We ran RPBE on 3-atom Mn nucleus on a Mo(110) substrate (lowest-energy structure found, unreacted with the surface) (remark: the same calculation in r2SCAN+rVV10 missed its lab check; its magnetic state differs between methods) and found that its energy per atom to break the cluster up completely into isolated adatoms on the surface is 0.18 eV, its E_detach (one atom to an isolated adatom) is 0.33 eV and its per-atom atomisation energy of the adsorbed cluster into gas-phase atoms, leaving the clean slab is 3.03 eV. We ran RPBE at r²SCAN's lattice on a complex of W incorporated on the Hf sublattice and Si incorporated on the Hf sublattice in ordered Hf0.5Zr0.5O2 (Pc) (polar orthorhombic phase, Hf and Zr in alternate (001) planes, charge +2, C1 symmetry, local vibrational mode: the highest of 3 found about its light atoms) (remark: its lab check passed, but had no case like this) and found that its harmonic frequency calculated in the 96-atom host supercell with one k-point is 858 cm^-1. When one H2O molecule in amorphous-phase CaMgSi2O6 (at one cell's bottleneck, in a ring of 3 Mg, 2 Si and 5 O atoms, centred 1.52 Å from the nearest atom of the undisturbed glass, closest contact H to O 1.54 Å, at the transition state) is calculated with r²SCAN+rVV10 (remark: a learned potential made the glass; bonds of the glass change; for the intact gas, which may also react with the glass; one of the path's saddles is unconfirmed, so the barrier may be too low; a lower path may be missing), the harmonic wavenumber ν̃ of the highest-frequency guest mode in a rigid glass matrix is 3650 cm^-1, the 2nd highest harmonic vibrational wavenumber of the guest in the rigid glass is 2920 cm^-1, the harmonic wavenumber ν̃ of the 3rd highest guest mode in a rigid glass matrix is 1600 cm^-1, the guest harm. vib. freq. (4th highest, glass fixed) is 1140 cm^-1, the guest harm. vib. freq. (5th highest, glass fixed) is 780 cm^-1 and the guest harm. vib. freq. (6th highest, glass fixed) is 540 cm^-1. We ran LAK on r²SCAN geometries on an O atom (neighbours Ga at 1.81 Å (which has 4 O), Ga at 1.82 Å (4 O), Ga at 1.92 Å (3 O); 3.01 Å from the defect) at an O vacancy (charge 0; the missing O was bonded to 3 Ga; nearest metals Ga at 1.6 Å, Ga at 1.6 Å, Ga at 2.7 Å, Ga at 3.1 Å and Ga at 3.6 Å) in Ga2O3 with an amorphous structure (remark: such values missed their lab check; a learned potential made the glass) and found that its C_Q(¹⁷O) is 4.93 MHz and its EFG asymmetry parameter η is 0.14. When an N atom (in C16H41HfN4; bonded to H, 2 C and Hf) of reacted Hf(NEt2)4 (turned into C16H41HfN4 (with H from the slab, on O)) on Si(100)-(2×1) with every dimer capped by one OH and one H, the OH groups aligned on one side of the row (adsorbate coverage of 0.42 per nm²) is calculated with PBEsol ΔSCF on r²SCAN+rVV10 geometries (remark: its lab check passed, but had no case like this; the surface is metastable, as it has a lower form; other products may be lower), the N 1s core-level binding energy (CLBE, from the surface's pre-adsorption vacuum level, aligned to one measured peak) is 404.15 eV. We ran RPBE//rev-vdW-DF2 on the reaction Ir(CH2CHCHCH2)Cp(g) + 31/10 N2H4(g) → Ir(s) + 31/5 HCN(g) + 3 H2(g) + 14/5 CH4(g) (remark: this method missed its lab check, putting depositions too far uphill) and found that its ΔE_el for the reaction is 1.39 eV, its Gibbs free energy change at 200 °C for gaseous reactants and products each at 1 bar is -5.50 eV, its Gibbs free energy change at 300 °C for gaseous reactants and products each at 1 bar is -6.67 eV and its Gibbs free energy change at 400 °C for gaseous reactants and products each at 1 bar is -7.84 eV. We ran G0W0@ωB97X-D3(BJ)//ωB97X-D3(BJ) on gaseous Al(SH)3 (name: tris(sulfanyl)aluminium) and found that its binding energy of the occupied level numbered 1 from the HOMO, degenerate sets counted once is 10.2 eV. We ran DD-RSH-CAM on a Pd interstitial in wurtzite cadmium(II) selenide (remark: a lower state may be missing; a further charge may be stable; this method missed its lab check) and found that its minimum stable charge state is 0.00 e. We ran PBE0-D3(BJ)//ωB97X-D3(BJ) on the gas-phase proton-transfer reaction Al(CH3)(NH2)2 + NH3 → Al(NH2)3 + CH4 and found that its 298 K reaction enthalpy is -78.0 kJ/mol. When the transition state of the gas-phase protolysis Mo((CH3)3CN)2(N(CH3)2)2 + N2H4 → Mo((CH3)3CN)2(N(CH3)2)(NH2NH) + HN(CH3)2 (singlet path) is calculated with ωB97X-D3(BJ), the incipient H–N bond distance is 1.26 angstrom and the Mayer bond order of the incipient H···N bond is 0.48. We ran HISS on an O vacancy–H complex in the interface region of Al2O3 on the In-terminated (001) surface of InP (0.1 Å into the amorphous Al2O3 from interface 1, the upper cation-terminated (001) face of InP against Al2O3) (remark: one site in one model; shallow levels aren't counted; the passivant doesn't stay bonded at the defect; a nearby site is lower; a lower state of another sort isn't counted; includes a wider rearrangement of the stack) and found that its equilibrium trap charge state with the Fermi level at E_v of InP is 3 e and its favored charge state under n-type-limit conditions, E_F = E_C of InP is 0.00 e. We ran HSE06-D3(BJ)//r²SCAN+rVV10 on the ligand transfer F* + GaCl3 → Cl* + GaFCl2, which hands Cl to a top In atom (originally bonded to 3 O and 3 F) on fluorinated bixbyite In2O3(111), with 3.4 F per nm² (1.78 nm² cell) (remark: r2SCAN+rVV10 missed its lab check on barriers; a higher saddle may lie on the way; a more strongly bound state lies off this path; the reagent may bind far more strongly at the surface's O) and found that its largest cumulative energy rise from any state to a later one on the reaction and desorption pathway is 2.36 eV. When a complex of a Cu interstitial and Al incorporated on the Hf sublattice in baddeleyite-type hafnium(IV) oxide (charge +3, spin 1/2, about C1 symmetry, nucleus: Al with 6 O at 1.85 to 2.18 Å and 1 Cu at 2.53 Å, part of the defect, 2.96 Å from the atom with the most spin) is calculated with PBEsol on HSE06 geometries (remark: the isotropic part lacks core polarization), the ²⁷Al Fermi contact coupling A_iso is -0.01 MHz and the axial part b of the aluminum-27 hyperfine interaction (A∥ = A_iso + 2b) is 0.43 MHz. We ran RPBE on Ru diffusion along the coincidence interface of Cu(111) with Ru(0001) (13:12 coincidence cell, rotation angle 16.1°, Ru strained by -2.7% and -2.7%) (remark: the same calculation in r2SCAN missed its lab check; an idealized interface) and found that its excess energy of Ru on a substitutional site over the most favorable Ru configuration there is 0.00 eV and its relative stability of the Ru_Cu–V_Cu pair (energy above the most stable Ru state there) is 0.76 eV. When cleavage of hydrogen from surface-bound CH2C, with CHC and H both staying adsorbed, on NiAl(100) terminated by aluminum is calculated with rev-vdW-DF2, the stretched C-H bond length in the TS geometry (bond breaking) is 1.84 angstrom, the imaginary frequency of the transition state (magnitude, rigid slab) is 649 cm^-1, the q_Bader(ads) at the TS is -2.65 e and the change in forward activation energy on including zero-point energy is -0.14 eV. We ran RPBE//rev-vdW-DF2 on Si3H8 adsorbed on Si-terminated NbSi2(10-12) precovered with 13.7 Si per nm² (1.53 nm² cell) (remark: the same calculation in rev-vdW-DF2 missed its lab check on clean surfaces; the layer has a lower arrangement that the search missed) and found that its adsorption energy (negative values indicate binding) is 0.35 eV. We ran HISS on substitutional Cl on the O site in amorphous Ga-Zn-O (Ga:Zn = 2:1) (site mean) (remark: a learned potential made the glass; not checked against measurements) and found that its Fermi level, counted upwards from the conduction band minimum, at which the ion takes two electrons and parts into a neutral O vacancy and a distant ion (charge +1) is -0.24 eV. When V migration by the vacancy mechanism in PtAl2 (Fm-3m) (on Al's site, paired with a vacancy of Al) is calculated with RPBE on r²SCAN geometries (remark: the same calculation in r2SCAN missed its lab check), the E_a for diffusion at constant c_v is 0.93 eV. When a Ti interstitial in alpha-quartz germanium(IV) oxide (P3121) (in the lowest-energy configuration along its migration path) is calculated with HSE06 (remark: a rival form or path lies close; not checked against measurements), the relaxation volume ΔV_rel of the +4 charge state, Fermi energy at the valence band edge is -34.3 Å³ and the V_rel (q = +4, E_F = CBM) is 1.6 Å³. When SiH3SiH2SiH2 adsorbed on Si-terminated CoSi2(111) precovered with 3.6 CO per nm² (1.12 nm² cell) is calculated with rev-vdW-DF2 (remark: this method missed its lab check on clean surfaces), the ΔE_f [SiH4(g)/H2(g) reference] is -0.78 eV. We ran HSE06 on r²SCAN+rVV10 geometries on polar orthorhombic (Pca21) HfO2 with Sc on 12.5% of the cation sites and Mo on 6.25% of the cation sites (stress-free, one quasi-random Hf26Sc4Mo2O64 cell, uniform polarization reversal through the tetragonal structure) (remark: the tetragonal structure is distorted) and found that its calculated E_gap (at the transition state) is 3.3 eV. We ran PBEsol on P42/nmc-phase ZrO2 whose cation sites are 6.25% Mg and whose O sites are 3.12% vacant, the vacancies compensating the dopant (ε_xx = ε_yy = 0% referred to the polar phase's (111) plane, this phase's own lowest-energy orientation, one SQS realization, Zr30Mg2O62) (remark: the same calculation in r2SCAN+rVV10 missed its lab check) and found that its ΔE vs. polar Pca21 film is -12.0 meV per formula unit. We ran rev-vdW-DF2//r²SCAN+rVV10 on WF6 on GaAs(110) with every top Ga capped by one OH and every top As capped by one H (molecularly adsorbed at 0.74 per nm²) (remark: not checked against measurements; the surface is metastable, as it has a lower form; at best metastable, as a reacted form is lower in r2SCAN+rVV10) and found that its E_ads (negative for stable adsorption) is -0.86 eV. When the recoil ejection of TiO3 from the surface of clean TiN(100) after replacing N with 2 O at 2.8 nm⁻² (outward-normal kick to the whole TiO3 group incl. shared ligands, 3 Ti-N and 8 O-Ti bonds to the surface, Ti 1.64 Å below the highest atom, 0.71 nm² cell, 0 K) is calculated with r²SCAN+rVV10 on r²SCAN geometries (remark: not checked against measurements), the rigid separation energy of neutral TiO3 from the surface (no atoms relaxed) is 16.61 eV.